## ordered Pb3SnTe1.5S0.5Se2 (space group Cm, No. 8)
hybrid DFT (HSE06) results
remark: doubtful: it includes the strain energy of another functional's geometry
energy relative to the composition-weighted average of Pb3SnS2Se2 and Pb3SnTe2Se2 in their R-3m forms: 4.936 meV atom⁻¹